Simulation summary

[N12] Fe3Rh4Cu (P4/mmm): density of states N(E) averaged over approximately EF ± 0.4 eV = 1.054 states/eV per atom, spin polarization near EF = -4.46 %, largest atomic spin magnetic moment = 2.986 μB
[r2SCAN] Rb8Na4Bi3As (Imm2): conduction-band effective mass = 0.10 m0
[PBEsol] LaSc2Al2 (P4/mbm): volume = 22.3 Å³ per atom
[r2SCAN] NbMoAlC (P6_3mc), Ti-for-Mo substitution, 1 in 8: a = 3.071 Å, c-axis lattice parameter = 13.62 Å, mean dopant–neighbour distance over the 3 closest atoms = 2.099 Å, relative change in volume per atom = 0.148 %
[rMS-RPBEl] Ga6Al2NP7 (Pm), neutral Ga vacancy (site 6 of 6), 32-atom cell, from the pure elements (remark: doubtful: it includes the strain energy of another functional's geometry): E_form = 4.51 eV
[HSE06+D3] SnSSe (P2/m), sheet, 2 layers: mean nearest-neighbour distance = 2.606 Å, vertical height h between the lowest and highest atoms = 9.510 Å, mean interlayer d-spacing = 6.296 Å
[r2SCAN] Ti2W3N5 (P-6m2), O substituting for N (site 2 of 3), 1 in 20: energy of substitution = -0.47 eV
[r2SCAN] Ir4Cu(101) slab (I4/m), 9.6 Å film: workfunction = 4.86 eV